First-principles data

| compound | case | method | remark | initial-state Si 2p XPS shift produced by the defect at a single atomic site 0.8 Å from its center [eV] | initial-state O 1s XPS shift produced by the defect at a single atomic site 2.0 Å from its center [eV] | defect-induced O 1s core-level binding energy shift (initial-state approximation, single atom at 2.1 Å from the defect centre, lower-valued of 2 groups there) [eV] | initial-state O 1s core-level shift (CLS) in binding energy due to the defect for a single atom at 2.1 Å from its centre (higher in value of 2 inequivalent sites there) [eV] | initial-state O 1s XPS shift produced by the defect at a single atomic site 2.9 Å from its center [eV] | defect-induced Si 2p core-level binding energy shift (initial-state approximation, single atom at 3.5 Å from the defect centre, lower-valued of 2 groups there) [eV] |
|---|---|---|---|---|---|---|---|---|---|
| SiO$_{2}$ layer on the (001) surface of silicon | Si dangling bond (backed by three O) with added O (charge -1; 3.0 Å into the amorphous SiO2 from the interface; nearest its centre are O at 0.8 Å, Si at 0.8 Å and H at 1.6 Å) in a stack | PBEsol on HSE06 geometries | atoms' shifts narrowly missed their lab check; one small model of the interface; a bond of the stack has broken | -0.85 | -0.96 | -0.79 | -0.70 | -3.05 | -0.77 |